According to hybrid DFT (HSE06), CaLaMnRuO<sub>6</sub> [Pc] has a sizes of the largest moments within atomic spheres (Mn) of 4.04 μB and a sizes of the largest moments within atomic spheres (Ru) of 1.52 μB.